Calculated properties

Formula  Symmetry  Functional  Result
AuZn7  #225  DFT (r2SCAN)  interband imaginary permittivity ε″ at 0.5 eV 136; interband imaginary permittivity ε″ at 0.75 eV 85; interband imaginary permittivity ε″ at 1 eV 57; interband imaginary permittivity ε″ at 1.25 eV 30; interband imaginary permittivity ε″ at 1.5 eV 18; interband imaginary permittivity ε″ at 2 eV 8.9
LiCu2SbS4  #121  r2SCAN shifted to the HSE06 gap  calculated energy difference ΔE (absorption onset minus band gap) 0.02 eV; absorption threshold for vertical transitions at α = 10 μm⁻¹ 1.80 eV; α at 589 nm (direct transitions only) 22 per μm; ideal solar cell efficiency for a 0.5 μm thick absorber with direct absorption only 32.3 %